One impact of a neutral 35 eV Ar atom on clean Si(100)-p(2×2) (buckled dimers) + 10.2 Cl/nm² (normal incidence aimed 1.55 Å from one Cl and 1.81 Å from another, these lying 0.7 Å and 1.9 Å below the top respectively, slab at 0 K, at F_max on the projectile) was studied in PBEsol on r²SCAN geometries (remark: not checked against measurements; one trajectory, not a mean), where its potential energy U, with U = 0 for the slab at rest and the projectile infinitely far away equals 8.14 eV.